Simulation summary

Formula & Space group & Case & Method & Remark & Result \\
\hline
BeK2Rb2AsP & R3m & -2% [11-20] uniaxial strain & DFT-r2SCAN & - & static dielectric constant κ 8 \\
RuNi2Ga3 & P4/mmm & - & DFT-PBEsol & - & E_form -0.4 eV atom⁻¹ \\
TiTaMnNi & F-43m & - & DFT-PBEsol & - & mean density of states in a window of roughly ±0.2 eV centred on EF 1.086 states/eV per atom; average electron speed at the Fermi level 2.884 10⁵ m/s \\
Co2LaSiAs & I4mm & - & PET-OMat-S (machine-learned potential) & without LO-TO splitting & top zone-centre optical mode 365 cm⁻¹ \\
InScYN3 & Imm2 & (001) plane strained biaxially by -0.5% & RS-DDH & - & theoretical band gap 2.0 eV \\
Ti4C3O & Cmmm & - & optPBE-vdW & - & theoretical band gap 0.0 eV \\
LuAuSi & P63mc & - & DFT-HSE06 & - & E_form -0.8 eV atom⁻¹ \\
HfBe5 & P6/mmm & - & DFT-r2SCAN & - & mean atomic volume 10 Å3/atom \\
Sc3YC2S2 & P3m1 & - & SevenNet-0 (machine-learned potential) & - & elastic stiffness coefficient c44 72.25 GPa; Hill-averaged Poisson ratio 0.239; longitudinal wave velocity of the polycrystalline aggregate 7.237 km s⁻¹; speed of sound (shear waves, polycrystal) 4.236 km s⁻¹; Debye temperature ΘD from the average sound velocity 551.8 K \\
Zn4SeSPo2 & I-4 & +1% uniaxial strain along [110] & GAM & - & theoretical Eg^dir 0.160 eV \\
PbCdAg2Te4 & I-42m & - & DFT (LDA) & - & mean density of states in a window of roughly ±0.2 eV centred on EF 0.226 states/eV per atom; Hill shear modulus 12.34 GPa; modulus of elasticity (Hill average) 34.04 GPa; elastic stiffness coefficient c11 57.24 GPa; elastic stiffness coefficient c12 42.02 GPa; elastic stiffness coefficient c13 42.18 GPa \\
ZnCs2Cl4 & I4/mmm & - & BEEF-vdW & doubtful & hole effective mass mh* harmonically averaged over directions 2.006 m_0 \\